First-principles data

With r²SCAN with HSE06 band edges, we obtain for Al(Zn) in monoclinic Zn2Ge2AsP3 (C2, no. 5) (growth conditions most conducive to defect formation) a defect formation energy with E_F halfway between the VBM and CBM of 0.56 eV.